compound, system, theory, result
gaseous Rh(MeCp), name: (methylcyclopentadienyl)rhodium, ωB97M-V//ωB97X-D3(BJ), Rh 5s character of the excess-electron orbital in the relaxed anion 84 %; fraction of the relaxed anion's excess-electron orbital outside the occupied free-atom shells 12 %; r.m.s. radius of the attached electron's orbital in the geometry-optimised anion 2.5 Å
gaseous Rh(CNMe), name: (methyl isocyanide)rhodium, ωB97M-V//ωB97X-D3(BJ), Rh 5s character of the excess-electron orbital in the relaxed anion 54 %; Rh 4d character of the excess-electron orbital in the relaxed anion 40 %; r.m.s. radius of the attached electron's orbital in the geometry-optimised anion 1.9 Å